Simulation summary

Within DFT (r2SCAN), P on Si's site with added H near the interface of nitrided SiO2 on the polar faces of 4H-SiC (interface 1 of nitrided SiO$_2$ on Si-face 4H-SiC (0001), 3.3 Å into the 4H-SiC) (remark: one site in one model; the passivant doesn't stay bonded at the defect; not checked against measurements) is found to have a binding energy of H (positive for bound) referenced to the H interstitial 4.9 Å deep in 4H-SiC, E$_F$ at midgap of 4H-SiC of 1.01 eV and an energy gained by moving H from an interstitial site 4.9 Å into 4H-SiC to the bound site, E$_F$ at the conduction-band edge of 4H-SiC of 1.12 eV.